{"compound": "Cs2AlH5", "space_group": "P4/mmm", "method": "r²SCAN", "calculated band gap [eV]": 2.62}
{"compound": "Ag4SiGeSe2S4", "space_group": "Cm", "method": "r²SCAN", "highest phonon frequency at q = 0 for the cell used in the calculation [cm^-1]": 559.1, "formation energy referenced to the Cm phases of Ag4SiGeSe6 and Ag4SiGeS6 [meV/atom]": -16.33}